Calculated properties

Q: What does rev-vdW-DF2 give for decomposition of adsorbed RhCl(PF3)2 to adsorbed RhCl(PF3) and adsorbed PF3 on Rh(111) with 10.2 preadsorbed O atoms per nm² (surface cell area 1.57 nm²) (remark: this method missed its lab check on clean surfaces' barriers; the barrier may be too high, as the path starts above the reactants' lowest state)?
A: The activation energy from the adsorbed reactant is 1.21 eV, the E_TS relative to the gas-phase reactant is -1.10 eV and the coverage-induced shift of the transition-state energy from its clean-surface value, both relative to the gas phase is 2.10 eV.